Computed values

Calculations on Ga₄Te in No. 87 with PBEsol yield a density of 6.54 g/cm³, an energy above competing phases of 166 meV/atom and a states at Fermi level of 0.39 per eV per atom.

Calculations on the AlPd₅Sb(101) surface in No. 62 with r²SCAN yield a surface energy of 1.4 J/m2.

With r²SCAN, we obtain for B₂CaO₆Sn in No. 148 a lattice thermal conductivity in its best direction at 300 K by the Boltzmann equation in r2SCAN of 12.86 W/(m K).

Calculations on AlBCaO₄ in No. 37 with r²SCAN yield a density of 2.61 g/cm³, an energy above competing phases of 10 meV/atom and a cohesive energy of 6.45 eV/atom.

With r²SCAN, we obtain for MgCdZn2O4 in I-42m a density of 5.39 g/cm³, an energy above competing phases of 72 meV/atom and a cohesive energy of 3.94 eV/atom.

Calculations on the (320) surface of HgGeN2 in Pna21 with r²SCAN (remark: may be polar) yield a surface energy of 1.2 J/m2.

Calculations on the (170) surface of TaNbB in Cmcm with r²SCAN+rVV10 yield a surface energy of 3.5 J/m2.

With r²SCAN, we obtain for the (011) facet of GaPO₄ (gallium orthophosphate) in No. 20 a surface energy of 0.9 J/m2.

Calculations on AlLi₄Sr in No. 191 with r²SCAN yield a volume of 24 Å³/atom.

With Boltzmann equation in r²SCAN, we obtain for Hf₂N₄Zr in No. 62 (temperature: 300) a mean lattice thermal conductivity at 300 K by the Boltzmann equation in r2SCAN of 6.20 W/(m K), a lattice thermal conductivity in its worst direction at 300 K by the Boltzmann equation in r2SCAN of 3.34 W/(m K), a ratio of the best direction's lattice thermal conductivity to the worst's at 300 K by the Boltzmann equation in r2SCAN of 3.37, a mean width of the phonons, as a share of their frequency, in r2SCAN at 300 K of 1.8 % and a share of the lattice thermal conductivity that is tunnelling between modes in r2SCAN at 300 K of 7.30 %.

Calculations on Au₂PdY in No. 123 (spin-orbit: if heavy) with Eliashberg theory (on r²SCAN's linear response, with PBEsol's spin-orbit correction) yield a coherence length without defects in r2SCAN, with any correction for spin-orbit coupling of 390 nm and a product of λ and the phonons' mean square energy in r2SCAN, with any correction for spin-orbit coupling of 42 meV².

Calculations on NScZr in No. 187 with r²SCAN yield a resistivity at 300 K of a square wire 8 nm wide in r2SCAN, with any correction for spin-orbit coupling of 64.1 μΩ cm, a Drude lifetime of the electrons at 300 K in r2SCAN, with any correction for spin-orbit coupling of 21.7 fs, a phonon-limited resistivity at 77 K by Ziman's formula in r2SCAN, with any correction for spin-orbit coupling of 7.91 μΩ cm, a plasma energy in r2SCAN, with any correction for spin-orbit coupling of 2.16 eV, a rise of the phonon-limited resistivity with temperature at 300 K in r2SCAN, with any correction for spin-orbit coupling of 0.378 % per K and a ratio of the highest to the lowest resistivity by direction in r2SCAN, with any correction for spin-orbit coupling of 3.79.

With r²SCAN, we obtain for BiCaSc in No. 139 a density of 5.62 g/cm³, an energy above competing phases of -6 meV/atom, a cohesive energy of 3.62 eV/atom and a states at Fermi level of 0.46 per eV per atom.

Calculations on CdCu₂S₂Se₂Si in No. 5 (temperature: 600, carriers: holes, doping: 19) with r²SCAN yield a mobility of holes at 600 K by AMSET along the second-best axis of 7 cm²/(V s), a share of polar phonons in the pure crystal's scattering of holes at 600 K of 95 %, a rate at which polar phonons scatter holes in the pure crystal at 600 K of 175.4 per ps, a mobility with 10¹⁹ holes per cm³ at 600 K by AMSET of 5 cm²/(V s), a conductivity with 10¹⁹ holes per cm³ at 600 K by AMSET of 9 S/cm and a peak power factor with holes at 600 K by AMSET along the best axis of 23.8 μW/(cm K²).

With r²SCAN+DMFT at 600 K with a fixed double counting, we obtain for Mg₃MnNi₂ in No. 227 a resistivity's change with a tenth of the assumed scattering rate of 7 %, a paramagnet's power factor at 600 K by DMFT of 0.4 μW/(cm K²) and a paramagnet's electronic thermal conductivity at 600 K by DMFT of 12.9 W/(m K).

Calculations on the Ba₃BiO(100) surface in No. 221 with r²SCAN+rVV10 yield a surface energy of 0.5 J/m2.